Crystal  Space group  Case  Theory  Remark  Result
α-cristobalite SiO₂(101) with 4.9 single Si-OH groups per nm²  -  reaction O-SiH2(NEt2)* + O3 → O-SiH(NEt2)(OOOH)* (oxidant's insertion; following O-H* + SiH2(NEt2)2 → O-SiH2(NEt2)* + HNEt2; the grafted Si is bonded to one O of the surface), surface cell area 1.63 nm²  transition-state theory on RPBE//r²SCAN+rVV10  not checked against measurements; a lower path may exist; one determinant describes ozone poorly  lg(r/s⁻¹) per free surface site, gas → TS, 1 Torr, 100 °C -1.6; lg(r/s⁻¹) per free surface site, gas → TS, 1 Torr, 200 °C -0.8; lg(r/s⁻¹) per free surface site, gas → TS, 1 Torr, 300 °C -0.2; lg(r/s⁻¹) per free surface site, gas → TS, 1 Torr, 400 °C 0.2
β-phase ZrF₄(1̄11)  -  reaction Zr(NMe2)* + F* + Ga(NMe2)3(g) → Zr(NMe2)2* + GaF(NMe2)2(g) at a top Zr atom (originally bonded to 6 F), surface unit cell of 1.80 nm²  rev-vdW-DF2//r²SCAN+rVV10  not checked against measurements; a state may be metastable  energy change on ligand uptake 0.54 eV
tungsten carbide  P6̄m2  diffusion of interstitial B, kick-out of C by B, highest saddle point for 3D diffusion, B coordinated by 2 C and 2 W  r²SCAN  -  minimum B-C distance 1.55 Å; minimum B-W distance 1.87 Å; B offset from the nearest ideal W position 1.50 Å; site-to-site distance d for the B jump 2.21 Å
a single Cu adatom on monolayer WSe2 under 1.5% of biaxial tension  -  -  transition-state theory on rev-vdW-DF2 with r²SCAN+rVV10's prefactor  the same calculation in r2SCAN+rVV10 missed its lab check on barriers  k_hop per path along the easiest direction (T = 25 °C) 1.1e+10 s⁻¹; k_hop per path along the easiest direction (T = 100 °C) 3.8e+10 s⁻¹; k_hop per path along the easiest direction (T = 250 °C) 1.6e+11 s⁻¹